DFT results

crystal	symmetry	method	remark	result
monoclinic Na2U2PuSe6	C2/m	r2SCAN+rVV10	-	magnetic moment per atom 0.91 μ_B/atom
rhombohedral Sn3PoSe8	R-3m	r2SCAN+rVV10	-	formation energy per atom -0.35 eV per atom
hexagonal FrTbO2	P63/mmc	HSE06	4f levels left out	calculated energy band gap 3.95 eV
monoclinic Nb3WSe8	Cm	HSE06	-	maximum absolute site-projected moment within Nb spheres 0.55 μB; maximum absolute site-projected moment within W spheres 0.21 μB
orthorhombic Ca2Ag2Sn3	Cmcm	r²SCAN	-	absorption cross section per particle volume (C_abs/V) for a small sphere immersed in water, 400 to 700 nm 12 μm²/μm³; absorption cross section per particle volume (C_abs/V) for a small sphere immersed in water, 700 to 1350 nm 8.1 μm²/μm³
monoclinic TaNb2C3	C2/m	r²SCAN	-	shear modulus G 220 GPa; Young's modulus E 538 GPa; Poisson's coefficient ν 0.22; calculated density 9.95 g/cm^3; bulk modulus 321 GPa; universal elastic anisotropy index 0.23
trigonal BaMnAsO6	P312	r2SCAN+U	-	bulk resistivity times mean free path along the axis where the product is largest 490 ×10⁻¹⁶ Ω m²; degree of transport spin polarisation 100 %
hexagonal Sr2Ag2SbP	P-6m2	r2SCAN+rVV10	-	shear modulus G 34.1 GPa; Young's modulus E 85.0 GPa; Poisson's coefficient ν 0.25; calculated density 5.88 g/cm^3; bulk modulus 51.7 GPa; universal elastic anisotropy index 0.37